Pca2₁ ZrO<sub>2</sub> with 3.12% La on cation sites and 1.56% H on anion sites, cell and ions relaxed to zero stress, single Zr<sub>31</sub>LaO<sub>63</sub>H SQS cell, single-domain state, 1 along the long axis, 3 along P measured from the fluorite phase by r²SCAN+rVV10 (remark: not checked against measurements) -> piezoelectric constant d33 -2.8 pm/V, piezoelectric constant d31 -2.7 pm/V, piezoelectric constant d32 -3.0 pm/V, piezoelectric constant d15 -3.1 pm/V, piezoelectric constant d24 7.9 pm/V, piezoelectric constant d33,f of a clamped film (along c) -4.59 pm/V
hydroxylated (101) face of α-cristobalite SiO<sub>2</sub> with 4.9 OH nm⁻² present as single silanols, band of the Hf-N stretch of N bonded to two C and Hf (mixed with the rock of CH3 bonded to N; symmetric N-C stretch of CH3 bonded to N; one mode per cell) at the reacting site after the step O-H* + HfCp(NMe2)3 → O-Hf(NMe2)3* + CpH, 1.6 nm² per periodic cell by rev-vdW-DF2 (remark: the product may have lower forms) -> mean length of the stretching bonds 2.030 Å